First-principles data

Compound; Symmetry; Case; Theory; Remark; Result
Be₃CoO; P4̄m2; (2 0 3) slab, ISPIN = 1; DFT (PBEsol); perhaps lowered by a distortion; surface formation energy 2.5 J/m2
vanadium(II) phosphate; C2/m; -; r2SCAN meta-GGA; -; V/N 10 Å³/atom
GeNaS₄Sc; Pnma; -; G0W0@r²SCAN, before the exciton; -; calculated QP gap E_g (G₀W₀, no e–h interaction) 3.44 eV
Cr₃Se₂Te; P6₃/mmc; (202̄1) slab; r²SCAN+rVV10; -; surface formation energy 0.7 J/m2